Computed values

PBEsol run on PdPtSr₄ (space group C2/m, #12), at the lattice parameters of Ba₄PtPd finished: theoretical bandgap = 0.00 eV
GAM run on AlV₂ (space group Cmcm, #63) finished: ΔEf = -0.19 eV atom⁻¹